| formula | space group | case | functional | remark | result |
|---|---|---|---|---|---|
| prereaction complex for gas-phase formation of Si(OCH3)2(OH)2 and CH3OH from Si(OCH3)3(OH) and H2O by protonolysis | - | singlet | PW6B95-D3(BJ)//ωB97X-D3(BJ) | not checked against measurements | H(298 K) − ΣH(free reactants, 298 K) -28.1 kJ/mol |
| O-covered Ir(111) (0.25 ML, fcc sites, 2×2) | - | I atom (bonded to Ti, and to 3 Ir of the surface; one of 2 alike) of intact adsorbed TiI4, coverage 0.98 per nm² | RPBE ΔSCF on r2SCAN+rVV10 geometries | not checked against measurements; at best metastable, as a reacted form is lower; a bond of the surface opens | core-level I 3d5/2 binding-energy shift (relative to I bonded to Ti in gaseous titanium tetraiodide, after adding the adsorbate-free surface's work function) -0.81 eV |
| pristine α-Al2O3(1-102) | - | etch step *AlBr + HBr(g) → *AlBr-Br + H (on 1 O), where Br is shared with Al (HBr splitting its H-Br bond; once the site has reacted with 1 HBr), 1.22 nm² cell | HSE06-D3(BJ)//r2SCAN+rVV10 | - | calculated band gap of the thin slab before the reaction step, including surface states 5.42 eV; highest occupied orbital energy of the initial slab on the absolute vacuum scale -7.56 eV; slab LUMO energy vs. vacuum before the reaction step -2.14 eV; calculated thin-slab band gap including surface states after the reaction step and removal of any gaseous product 5.69 eV; highest occupied eigenvalue of the reacted slab, referenced to the vacuum level, with no gas-phase products present -7.60 eV; slab LUMO energy vs. vacuum after reaction, with any gas-phase product removed -1.91 eV |
| hexagonal CW | #187 | boron trapped by the carbon vacancy, B next to 6 W and 2 C | PBEsol on rescaled r2SCAN geometries | not checked against measurements | vacancy trapping energy of interstitial boron neglecting zero-point energy (positive when trapping is favorable) 2.60 eV; B–vacancy binding energy (relative to interstitial B, positive for attraction, with r2SCAN ZPE correction) 2.61 eV |
| fluorinated (-111) surface of monoclinic HfO2 with 18.3 F atoms per nm² | - | surface Hf atom (bonded to 4 F and 4 O; 2.2 Å below the adsorbate-free surface's top heavy atom) beside intact adsorbed MeSH, coverage 0.76 per nm² | r2SCAN+rVV10 | the surface is metastable, as it has a lower form; a bond of the surface opens | shortest Hf–F bond 1.90 Å; distance from Hf to its farthest bonded F neighbor 2.23 Å; shortest Hf–O bond 2.10 Å; distance from Hf to its farthest bonded O neighbor 2.39 Å |
| Fd-3m Ge_(1−x)Se_x with x = 1.56% (6.8×10²⁰ substitutional Se atoms per cm³) | - | periodic array of neutral dopants, at the undoped r2SCAN lattice, no spin-orbit coupling, conduction band edge taken at L | HSE06 on r2SCAN geometries | not checked against measurements; a negative gap means that bands overlap; its carriers are neither clearly free nor bound | calculated minimum filled-to-empty band gap E_gap of the doped material across the Brillouin-zone sampling points -0.018 eV |
| adsorbate-free GaAs(110) | - | reaction Ga(C2H5)3(g) → Ga(C2H5)2* + C2H5* (dissociative adsorption; Ga(C2H5)2 goes to the As atom and C2H5 to the Ga atom) at two bonded surface atoms (bare Ga and bare As), 1.35 nm² cell | ωB97M-V//r2SCAN+rVV10 | not checked against measurements | adsorption energy of the reactant before it reacts (negative values mean binding) -1.31 eV; energy change on going from the separated reactants to the product -1.66 eV |
| orthorhombic NiSi | #62 | point defect Sc_Ni | optB86b-vdW on r2SCAN geometries | not checked against measurements | solution energy of Sc relative to bulk Sc and bulk Ni 1.88 eV |
| gaseous SiMeI | - | name: iodo(methyl)silicon | binary-encounter-Bethe (BEB) theory on G0W0 levels//ωB97X-D3(BJ) | not checked against measurements | electron energy at the ionization cross section maximum 56 eV |
| gaseous SnF3I | - | name: trifluoroiodotin | binary-encounter-Bethe (BEB) theory on G0W0 levels//ωB97X-D3(BJ) | this method missed its lab check | maximum total ionisation cross section by electron impact 10.8 Å² |
| O monovacancy near the interface of Al2O3-capped, As-terminated GaAs(001) | - | 1.8 Å into the amorphous Al2O3 from interface 1, the upper As-terminated (001) face of GaAs against Al2O3, at a site bonded to 3 Al | HSE06 | one site in one model | spin-only total magnetic moment of the supercell, charge state -1 1 μ_B; minimum Al–Al distance across the vacancy (q = -1) 2.55 Å; largest local magnetic moment by Hirshfeld analysis, on Al, charge state -1 0.28 μ_B |
| [Pb(H2PO4)(H2O)4]⁺(aq) + H2PO4⁻(aq) ⇌ [Pb(H2PO4)2(H2O)3](aq) + H2O | - | ligand, in any protonation state: phosphate | r2SCAN-D4/SMD//B3LYP-D4 with 12 explicit outer waters | the same calculation in ωB97M-V/SMD missed its lab check; the method's mean absolute error on like measurements is 2.9 log units | base-10 logarithm of the binding constant K at 25 °C 1.9 |